Computed values

Q: What does hybrid DFT (HSE06) give for tetragonal CuGdEuO4 (space group I4mm)?
A: The calculated direct gap E_g^dir is 2.98 eV.

Q: What does DFT (r2SCAN) give for tetragonal Zn2TlK2F7 (space group I4/mmm)?
A: The main component V_zz of the EFG tensor at K is -1.07 ×10²¹ V/m², the electric field gradient asymmetry η at the potassium nucleus is 0.00, the magnitude of the K quadrupole coupling constant is 1.56 MHz, the highest nuclear quadrupole resonance frequency of potassium is 0.779 MHz, the main component V_zz of the EFG tensor at Tl is 1.22 ×10²¹ V/m² and the electric field gradient asymmetry η at the thallium nucleus is 0.00.

Q: What does DFT (r2SCAN) give for trigonal Ga2Pd2MgCa (space group P-3m1)?
A: The T_vis of a 10 nm film is 39 %, the bandwidth of hyperbolic dispersion is 0.00 eV and the mean imaginary part of the interband dielectric function from 800 to 2500 nm is 25.

Q: What does DFT (r2SCAN) give for tetragonal AuTiHf2N (space group P4/mmm)?
A: The Ti spin moment magnitude (with SOC) is 0.47 Bohr magnetons.